Computed values

compound; system; theory; remark; result
amorphous Ga-Zn oxide (Ga:Zn = 1:2); "Zn atom (bonded to 4 O; 3.99 Å from the defect) at an O vacancy (charge +2; the missing O was bonded to 1 Ga and 2 Zn; nearest metals Zn at 1.9 Å, Ga at 2.2 Å, Zn at 2.6 Å, Ga at 3.2 Å and Ga at 3.9 Å)"; r2SCAN; "such values missed their lab check; a learned potential made the glass; includes a lasting rearrangement of the glass"; "nuclear quadrupole coupling constant C_Q of ⁶⁷Zn 20.2 MHz; asymmetry parameter of the nuclear quadrupole interaction 0.77"
amorphous In-Zn oxide (In:Zn = 1:1); "Zn atom (bonded to 4 O; 2.53 Å from the defect) at an O vacancy holding two H (charge 0; as two H on metals; the missing O was bonded to 3 In; nearest metals In at 1.9 Å, In at 2.3 Å, In at 2.4 Å, Zn at 3.2 Å and Zn at 3.3 Å)"; HSE06 on r²SCAN geometries; "such values missed their lab check; a learned potential made the glass; includes a lasting rearrangement of the glass"; nuclear quadrupole coupling constant C_Q of ⁶⁷Zn 21.2 MHz